First-principles data

At the r²SCAN+U, with HSE06's ε∞ level, NpWO6 (space group R-3, No. 148) shows a max. Gamma-point phonon frequency (incl. LO/TO splitting) of 943 1/cm and a greatest of the three principal refractive indices of 2.52. According to r²SCAN+U, with HSE06's ε∞, MnTiSiO5 (space group P-1, No. 2) has a max. Gamma-point phonon frequency (incl. LO/TO splitting) of 1049 1/cm and a birefringence in the static limit of 6.90. According to r²SCAN+U, with HSE06's ε∞, CaCoTi2O6 (space group R3, No. 146) has a max. Gamma-point phonon frequency (incl. LO/TO splitting) of 779 1/cm and a greatest of the three principal refractive indices of 2.21. At the r²SCAN+U, with HSE06's ε∞ level, FeVO4 (space group C2/m) shows a max. Gamma-point phonon frequency (incl. LO/TO splitting) of 1044 1/cm.